Calculated properties

Q: What does rVV10 give for PtPdS4Cl4 [P-1]?
A: The formation energy per atom is -0.50 eV atom⁻¹.

Task: estimate the HISS result for In2ZnSe4 [P-42m] (+2% equibiaxial strain in (001), other strain components zero).
Answer: wavenumber of the lowest-lying optical phonon at the Brillouin zone centre (negative if imaginary) 61.95 cm^-1

In experiments on unstrained CdO (Fm-3m), the optical gap is 2.1 eV (mostly optical data, may exceed electronic gap).
Task: estimate the MS2 result for rock salt CdO (-2.25% equibiaxial strain in (110), other strain components zero).
Answer: calculated energy gap 0.00 eV

Q: What does GGA-PBEsol give for Bi3LaSc4O12 [P1]?
A: The ε_∞ (isotropic average) is 5.772 and the orientationally averaged refractive index in the long-wavelength limit is 2.402.